First-principles data

The band of the C-C stretch of CH bonded to two C and Ir (mixed with the skeletal bend at Ir bonded to two C and 9 Ir; the 3rd highest in wavenumber of 3 such; one mode per cell) at the reacting site after the step RuCp2 → Ru(C5H5)* + C5H5* on bare iridium (111) substrate (1.0 nm² cell) was studied in DFT (PBEsol) (remark: not checked against measurements; the product may have lower forms), where its surface-normal component of the infrared intensity per cell equals 0.9 km/mol.
Within rev-vdW-DF2, CHOH adsorbed at Ru(101̄5) with 1.2 nm⁻² of pre-adsorbed chd (1.69 nm² cell, chd: 1,3-cyclohexadiene) (remark: this method missed its lab check on clean surfaces; the clean surface's cell may differ in width) is found to have a change in adsorption energy relative to the clean surface (positive = weaker binding) of -0.05 eV.
A loss peak (mostly the O-H stretch of hydrogen-bonded OH bonded to Si) in the infrared difference spectrum (after less before, reacting groups only, field normal to the surface, 20 cm-1 line width) of the step O-Ru(C5H5)* + H2O + H2O → O-Ru(OH)* + CpH + H2O (earlier: RuCp2 binds at O-H and loses Cp as CpH) on hydroxylated α-cristobalite SiO₂(101) (single silanols, 4.9 OH/nm²) (1.6 nm² cell) was studied in r2SCAN+rVV10 (remark: not checked against measurements; the product may have lower forms), where its per-cell reduction in infrared intensity IIR, from peak height as a single-line equivalent equals 19 km/mol.
Within rev-vdW-DF2, C₂H₄/Rh(100) (1.16 nm² cell) is found to have a WF at 6.0 per nm² of 4.23 eV, an average Bader charge per adsorbate at a coverage of 6.0 nm⁻² of -0.19 e, a WF at 6.9 per nm² of 4.25 eV and an average Bader charge per adsorbate at a coverage of 6.9 nm⁻² of -0.19 e.
a V_O+2H complex in a-InGaO (In:Ga = 1:2) (mean over sites) was studied in HSE06 hybrid DFT (remark: a learned potential made the glass; not checked against measurements), where its reaction energy of H₂ gas with the vacancy to fill it, per H atom, charge +2 empty and 0 filled, Fermi level at the conduction band edge (CBM), negative if favorable equals 0.10 eV.
The nitrogen-tantalum pair (Nᵢ–Ta_{Hf}) in monoclinic HfO₂ (space group No. 14) (charge -3, spin 1/2, about C1 symmetry, nucleus: O with 3 Hf at 2.04 to 2.19 Å, part of the defect, 3.21 Å from the atom with the most spin) was studied in r2SCAN on HSE06 geometries (remark: in a test radical the isotropic part was over 25% off the all-electron value), where its Fermi contact hyperfine coupling a_iso of ¹⁷O equals -11.5 MHz and its ¹⁷O anisotropic HFCC A_aniso (A∥ = A_iso + 2A_aniso) equals -4.80 MHz.
Within rev-vdW-DF2, an interstitial O atom beneath the ZrSi₂(021) surface with Si termination (axes c < a < b, the most weakly bound atom of an adsorbed layer of 9.8 O atoms/nm² (6 per cell), with the others left on the surface, most stable site up to 2.58 Å deep) (remark: metastable, as a structure with a displaced host atom lies lower) is found to have a largest shift in a host atom's position caused by all oxygen atoms in the cell of 1.37 Å and a substrate deformation energy per supercell caused by all its O atoms of 3.31 eV.
Within DD-PBE0 on HSE06 geometries, the vacancy-chlorine pair (V_{O}–Cl_{O}) in baddeleyite (ZrO₂) (charge 0, spin 1/2, on the O site with 3 Zr at a mean 2.09 Å and the O site with 3 Zr at a mean 2.09 Å, about C1 symmetry, nucleus: Zr with 7 O at 2.07 to 2.27 Å, 3.09 Å from the atom with the most spin) (remark: hardly checked against measurements for such a metal; much of the isotropic part may be the PAW potential's error; the isotropic part is numerically unsure by about 3 MHz; the orbital term is left out, and may be large; the isotropic part lacks core polarization) is found to have a ⁹¹Zr isotropic hyperfine coupling constant of 32.6 MHz.
Within ωB97M-V/SMD//B3LYP-D4, Sn-O scission by HF(aq) in Sn(CH₃)₂(OH)-OSn(OH)₂CH₃ (Sn-oxo resist cluster model) (3 further explicit waters, etchant at 1 mol/L, a path on which the metal first binds the new group) (remark: this method missed its lab check; includes the metal's uptake of water; the metal may hold too few waters; forms with a further bridge, which can be much lower, were left out) is found to have an electronic complexation energy (reactant complex minus separated reactants) of -89.0 kJ mol⁻¹, an electronic energy change from the isolated reactants to the first TS (tin–fluorine bond formation and 3 hydrogen transfers) of -56.3 kJ mol⁻¹, an electronic energy of intermediate I1 (bond retained, non-aqua ligand newly attached to the metal) measured from the separated-reactant limit of -109.6 kJ mol⁻¹, an electronic energy of the second transition state (2 hydrogen transfers) with respect to the isolated reactants of -62.7 kJ mol⁻¹, a ΔE_elec (separated reactants → Int2, bond intact, new metal-bound group other than H2O) of -109.8 kJ mol⁻¹ and an E_elec(PC) rel. to isolated reactants of -97.6 kJ mol⁻¹.
The vacancy-scandium pair (V_{Ga}–Sc_{Ga}) in wurtzite GaN (charge 0, spin 3/2, about Cs symmetry, nucleus: Ga with 4 N at 1.93 to 1.95 Å, 1.93 Å from the atom with the most spin, mean of 2 alike) was studied in r2SCAN on HSE06 geometries (remark: the isotropic part lacks core polarization; in a test radical the isotropic part was over 25% off the all-electron value), where its isotropic hyperfine parameter a(⁶⁹Ga) equals -34.1 MHz and its Ga-69 dipolar hyperfine constant A_dip (A∥ = A_iso + 2A_dip) equals 0.34 MHz.
Si on Ga's site with added H near the interface of Al2O3 on GaN(0001) (0.9 Å into the GaN from interface 1, the Ga face, (0001), of GaN against Al2O3) was studied in HISS (remark: one site in one model; the passivant doesn't stay bonded at the defect; not checked against measurements), where its passivation energy referenced to molecular H₂ (negative = exothermic, EF at mid-gap of GaN) equals -0.11 eV.
An O atom (bonded to 3 Al at 1.78 to 2.08 Å; 1.9 Å from the defect's centre; 2.5 Å into the amorphous Al2O3 from the interface at the C face (000-1) of 4H-SiC) at an O vacancy (charge +2; 2.1 Å into the amorphous Al2O3 from the interface at the C face (000-1) of 4H-SiC) in a stack of 4H-SiC(0001)/Al₂O₃ interface structure was studied in r2SCAN ΔSCF on HSE06 geometries (remark: atoms' shifts narrowly missed their lab check; one small model of the interface; includes a wider rearrangement of the stack), where its core-level shift (CLS) of O 1s from its mean binding energy inside the pristine (defect-free) amorphous Al₂O₃ equals 0.22 eV.
Rh on Si's site in diamond cubic Si (space group Fd-3m) (neutral, 1 unpaired electron, 1e20 defects/cm³) was studied in HSE06 (partly with r2SCAN force constants) + T-matrix and Boltzmann transport (remark: the same calculation in r2SCAN missed its lab check; leaves out scattering by the defect's spin or reorientation; rough, as its electronic state depends on the k-points), where its average defect scattering rate of 1 THz phonons from the force-constant difference alone equals 11 ns⁻¹, its average defect scattering rate of 1.5 THz phonons from the force-constant difference alone equals 560 ns⁻¹, its average defect scattering rate of 2 THz phonons from the force-constant difference alone equals 250 ns⁻¹, its average defect scattering rate of 3 THz phonons from the force-constant difference alone equals 53 ns⁻¹, its average defect scattering rate of 4 THz phonons from the force-constant difference alone equals 110 ns⁻¹ and its average defect scattering rate of 6 THz phonons from the force-constant difference alone equals 100 ns⁻¹.
Within r2SCAN molecular dynamics, the recoil ejection of AlF2 from the surface of fluorinated α-Al2O3(0001), with 15.3 bridging F per nm², then modified (O replaced by 2 F: 1.5 per nm²) (kick along the outward normal to the group AlF2 as a whole, which has 3 Al-F bonds to the surface and whose Al lies 1.10 Å below the highest atom, 1.37 nm² cell at 0 K, one trajectory after a recoil of 11.42 eV) is found to have a normal translational energy of AlF₂ at t = 9.11 fs of 10.02 eV, a normal translational energy of AlF₂ at t = 19.09 fs of 7.76 eV, a normal translational energy of AlF₂ at t = 30.23 fs of 5.82 eV, a normal translational energy of AlF₂ at t = 43.05 fs of 4.34 eV, a normal translational energy of AlF₂ at t = 57.64 fs of 3.25 eV and a normal translational energy of AlF₂ at t = 76.83 fs of 2.47 eV.
barium and molybdenum co-doped tetragonal-phase HfO₂ (P42/nmc), at 3.12% and 3.12% of cation sites, respectively (stress-free, one quasi-random Hf30BaMoO64 cell) was studied in r2SCAN+rVV10 (remark: this method missed its lab check; the tetragonal cell is distorted, and is tetragonal only on average; linear only in small fields; functionals disagree widely), where its mean static k value at fixed strain equals 47.2, its smallest principal value of εr^S (static) equals 19.8, its intermediate principal static dielectric constant (strain-clamped) equals 49.5 and its largest eigenvalue of the static dielectric tensor at fixed strain equals 72.2.
Within TASK on r2SCAN geometries, 4H-SiC:Tl (P63mc, [Tl] = 1.3×10²¹ cm⁻³, 2.78% of C sites) (periodic array of neutral dopants, site beside 4 Si (hexagonal), at the undoped r2SCAN lattice, site symmetry 3m, no spin-orbit coupling) (remark: not checked against measurements; another form is close in energy, and other methods may prefer it) is found to have a calculated ⟨EIB⟩ − EV of the lowest majority-spin gap impurity band of 1.28 eV, a calculated lowest majority-spin in-gap impurity band, lower edge relative to the valence band maximum of 1.12 eV, a calculated top of the lowest majority-spin impurity band in the gap above the valence band edge of 1.36 eV, an occupied fraction of the lowest majority-spin defect band in the energy gap of 100 %, a thallium share of the lowest majority-spin impurity-derived band in the band gap of 33 % and a share on Tl's neighbours of the lowest majority-spin impurity band in the gap of 26 %.
An oxygen divacancy (V_{O}–V_{O}) in HfZrO₄ (hafnium zirconium oxide) (space group No. 7) (on the O site with 2 Hf + 2 Zr neighbours at a mean 2.19 Å and the O site with 2 Hf + 2 Zr neighbours at a mean 2.19 Å, net spin 0 μB at charge 0 and 1 μB at charge -1, in a metastable form at charge 0) was studied in DD-r2SCAN (remark: one charge is never the lowest (negative U); the host also self-traps holes; such values missed their lab check), where its vertical emission energy for radiative hole capture at charge state -1 equals 4.58 eV and its vertical optical transition energy for hole ionization at q = 0 equals 6.03 eV.
Within RPBE on rescaled r2SCAN geometries, the I–vacancy complex in Mo (space group No. 229) (I next to 14 Mo, including the vacancy's formation, I taken from HI with release of H2) (remark: not checked against measurements) is found to have a solution energy E_sol excluding zero-point energy of 3.70 eV and a solution energy including r2SCAN zero-point energy of 3.72 eV.
An ordered monolayer of the silanetriol C8H20O3Si (O-H* + R-Si(OH)3 → O-Si(OH)2R* + H2O, R = octyl) on hydroxylated rutile SnO2(110), with 4.7 terminal OH and 4.7 bridging OH per nm² (4.66 molecules per nm², 2 per cell) was studied in optB88-vdW on rev-vdW-DF2 geometries (remark: not checked against measurements; sensitive to the slab's thickness; the silanes aren't cross-linked), where its energy of reaction per attached molecule starting from the unfunctionalised substrate and the gas (negative if downhill) equals -1.14 eV.